DFT results

A substitutional Sc impurity at the Al site in 2H-aluminum nitride was studied in HSE06, where its distance between Sc and its nearest neighbor N in the 0 charge state equals 2.02 Å and its Sc off-site displacement, q = 0 equals 0.06 Å.